compound & space group & system & functional & result \\
\hline
CuHg$_2$AlSe$_4$ & I-42m, #121 & - & r2SCAN+rVV10 & shear modulus 18 GPa; modulus of elasticity 50 GPa \\
SrIrIn$_4$ & Pmma, #51 & (211) facet & r²SCAN & work function 3.86 eV \\
Sc$_3$ZrN$_4$ & Cmmm, #65 & - & r²SCAN & lowest principal resistivity ρ$_{min}$ at 300 K (phonon scattering only) 11.14 μΩ-cm \\
Cd(VO)$_2$(PO$_4$)$_2$ & Fdd2, #43 & - & Meep, on r2SCAN+U with the gap of HSE06 & wire grid polarizer contrast ratio at 193 nm 24.5 dB; transmission of the wire grid at 193 nm 33 % \\